DFT results

r²SCAN+rVV10 predicts that a surface Al atom (bonded to 5 O, and to F of the adsorbate; 2.0 Å below the adsorbate-free surface's top heavy atom) beside intact adsorbed TaF5 on amorphous Al2O3 with 7.2 OH per nm² (coverage 0.90 per nm²) (remark: one small patch, and a learned potential made the glass; the surface is metastable, as it has a lower form; a bond of the surface opens) has a shortest Al–O bond length of 1.86 Å, a largest bonded Al–O distance of 2.06 Å and a substrate–adsorbate bond distance d(Al–F) of 1.79 Å.
r²SCAN+rVV10 predicts that isolated Zn atom on substrate-free single-layer h-BN with a 21.8° misorientation tilt boundary of pentagons and heptagons having homonuclear N-N bonds (adsorption site on approach from below) has a QB(Zn) of 0.03 e, a m_Hirshfeld(Zn) of 0.00 μ_B, a N↑ − N↓ of 0 μ_B, a r_min(Zn–N) of 3.29 Å and a r_min(Zn–B) of 3.64 Å.
LAK on r²SCAN geometries gives an O atom (bonded to 1 Ga and 3 Zn; 2.90 Å from the defect) at interstitial H (charge +1; as a hydroxyl; nearest metals Zn at 2.4 Å, Ga at 2.4 Å, Ga at 2.5 Å, Ga at 2.5 Å and Zn at 2.6 Å) in amorphous In-Ga-Zn oxide (In:Ga:Zn = 1:3:6) (remark: such values missed their lab check; a learned potential made the glass; includes a lasting rearrangement of the glass) a NQCC C_Q for ¹⁷O of 1.68 MHz.
DFT-r2SCAN gives an isolated [110] wire in vacuum, 0.83 nm in diameter, of Nb (niobium) (Im-3m, No. 229) (periodic cell of 14 atoms, current parallel to the wire, at 300 K) (remark: not checked against measurements; magnetic here, unlike the bulk, perhaps spuriously; functionals differ widely on its moments) a Sharvin conductance of 5.30 G₀, a ballistic electrical conductance divided by cross-section area of 0.752 ×10¹⁵ S/m², a bulk-normalized ballistic conductance per area of 0.407, a conductivity normalised by its bulk value at the same constant τ of 0.290 and a percentage of ballistic conductance carried by majority-spin electrons of 46 %.
harmonic transition-state theory on optB88-vdW//rev-vdW-DF2 predicts that dissociation of adsorbed cyclo[CH(SiCl3)CHCHCHCH] into cyclo[CH(SiCl2)CHCHCHCH]* and Cl* on Ni/Si-terminated NiSi(111) (remark: the same calculation in rev-vdW-DF2 missed its lab check on barriers) has a log₁₀ of the forward rate constant kf (s⁻¹) at 200 °C of 1.5, a log₁₀ of the forward rate constant kf (s⁻¹) at 300 °C of 3.5, a log₁₀ of the forward rate constant kf (s⁻¹) at 400 °C of 4.9, a log10(k_rev/s⁻¹) at 300 °C, per site at unit coverages of -5.9 and a log10 of the reactive uptake coefficient per gas-surface collision at T = 300 °C of -0.2.
scalar-relativistic r²SCAN gives a two-atom system of uncharged Ne and La in free space (lowest-energy spin-unrestricted solution found) a ⟨S²⟩ at 1.8 Å of 0.93, a ⟨S²⟩ at 2 Å of 1.51, a ⟨S²⟩ at 2.2 Å of 1.53, a ⟨S²⟩ at 2.4 Å of 1.56, a ⟨S²⟩ at 2.6 Å of 1.57 and a ⟨S²⟩ at 2.8 Å of 3.75.
HSE06-D3(BJ)//r²SCAN+rVV10 gives the reaction O-H* + Hf(NMe2)4 → O-Hf(NMe2)3* + HNMe2 (Hf(NMe2)4 = tetrakis(dimethylamido)hafnium) at a full inhibitor layer of butanethiol (bound by BuSH + OH* → C4H9S* + H2O; 5.7 per nm²), less one molecule per cell, on wurtzite CoO(0001) with 5.7 bridging OH per nm² (a model of cobalt's native oxide) (1.40 nm² cell) (remark: not checked against measurements; from a constrained structure, not a true saddle) an ETS − E(separated reactants) of 3.17 eV and an activation energy Ea referenced to the adsorbed state of 3.75 eV.
r²SCAN+rVV10 predicts that the reaction [C6H6N]* + HfCl4 → Cl* + [C6H6N]HfCl3 at a full inhibitor layer of aniline (bound by aniline → C6H6N* + H*; 4.5 per nm²), less one molecule per cell, on bare C54-TiSi2(001) (1.57 nm² cell) (remark: not checked against measurements; the slab has a lower form) has a reaction energy including product desorption, relative to the separated reactants of 0.51 eV.